Calculated properties

- In-Ga-Zn oxide (amorphous, 1:3:6 metal atomic ratio), O atom (bonded to 1 Ga and 2 Zn; 2.77 Å from the defect) at interstitial H (charge +1; as a hydroxyl; nearest metals Zn at 2.3 Å, Zn at 2.4 Å, Ga at 2.5 Å, Zn at 2.6 Å and Ga at 2.7 Å): r²SCAN (remark: such values missed their lab check; a learned potential made the glass) ¹⁷O C_Q 3.93 MHz, asymmetry parameter of the nuclear quadrupole interaction 0.67
- amorphous In-Ga-O with In:Ga = 1:5, O atom (bonded to 3 Ga; 3.79 Å from the defect) at an O vacancy (charge +2; the missing O was bonded to 3 Ga; nearest metals Ga at 2.1 Å, Ga at 2.4 Å, Ga at 3.0 Å, Ga at 3.1 Å and Ga at 3.6 Å): HSE06 on r²SCAN geometries (remark: such values missed their lab check; a learned potential made the glass; includes a lasting rearrangement of the glass) ¹⁷O C_Q 5.21 MHz
- In-Ga-Zn oxide (amorphous, 3:1:1 metal atomic ratio), O atom (neighbours In at 2.15 Å (which has 5 O), In at 2.17 Å (5 O), In at 2.27 Å (6 O), In at 2.38 Å (6 O); 2.65 Å from the defect) at an O vacancy (charge +2; the missing O was bonded to 4 In; nearest metals In at 2.2 Å, In at 2.4 Å, In at 2.5 Å, In at 2.8 Å and Zn at 3.3 Å): HSE06 on r²SCAN geometries (remark: such values missed their lab check; a learned potential made the glass; includes a lasting rearrangement of the glass; the sign means little, as η is near 1) ¹⁷O C_Q 2.90 MHz, asymmetry parameter of the nuclear quadrupole interaction 1
- amorphous In-Ga-Zn oxide (In:Ga:Zn = 2:1:1), O atom (of a hydroxyl; neighbours Ga at 2.12 Å (which has 5 O), In at 2.15 Å (5 O), In at 2.27 Å (6 O); H at 0.975 Å; 0.97 Å from the defect) at interstitial H (charge -1; as a hydroxyl; nearest metals In at 2.4 Å, Ga at 2.5 Å, In at 2.8 Å, In at 2.8 Å and In at 3.2 Å): r²SCAN (remark: such values missed their lab check; a learned potential made the glass; it may ionize in a larger cell; metals trap two of the electrons, and in HSE06 such forms are almost never as stable as charge +1; includes a lasting rearrangement of the glass) ¹⁷O C_Q -5.06 MHz, asymmetry parameter of the nuclear quadrupole interaction 0.24
- amorphous In-Zn-O with In:Zn = 5:1, O atom (bonded to 4 In at 2.15 to 2.22 Å), defect-free, melt-quenched sample 5: r²SCAN (remark: such values missed their lab check; a learned potential made the glass) ¹⁷O C_Q -2.74 MHz, asymmetry parameter of the nuclear quadrupole interaction 0.73
- amorphous In-Ga-O with In:Ga = 3:1, O atom (bonded to 3 In; 2.68 Å from the defect) at interstitial H (charge -1; as H on metal; nearest metals In at 1.8 Å, In at 2.1 Å, In at 2.3 Å, In at 2.8 Å and In at 3.5 Å): LAK on r²SCAN geometries (remark: such values missed their lab check; a learned potential made the glass; usually not the lowest form at this charge; the sign means little, as η is near 1) ¹⁷O C_Q -1.81 MHz
- In-Ga-Zn oxide (amorphous, 1:4:1 metal atomic ratio), O atom (bonded to 4 Ga; 3.45 Å from the defect) at interstitial H (charge -1; as a hydroxyl; nearest metals Ga at 2.4 Å, Ga at 2.6 Å, Zn at 2.7 Å, Ga at 2.8 Å and In at 3.0 Å): r²SCAN (remark: such values missed their lab check; a learned potential made the glass; it may ionize in a larger cell; metals trap two of the electrons, and in HSE06 such forms are almost never as stable as charge +1) ¹⁷O C_Q 1.64 MHz, asymmetry parameter of the nuclear quadrupole interaction 0.70
- In-Ga-Zn oxide (amorphous, 2:1:3 metal atomic ratio), O atom (neighbours Zn at 1.98 Å (which has 3 O), In at 2.09 Å (5 O), In at 2.18 Å (6 O), In at 2.18 Å (4 O); 2.59 Å from the defect) at an O vacancy holding one H (charge +1; as H on metal; the missing O was bonded to 2 In and 2 Zn; nearest metals Zn at 1.8 Å, In at 2.0 Å, In at 2.5 Å, Zn at 2.7 Å and In at 3.5 Å): r²SCAN (remark: such values missed their lab check; a learned potential made the glass) ¹⁷O C_Q -1.56 MHz, asymmetry parameter of the nuclear quadrupole interaction 0.50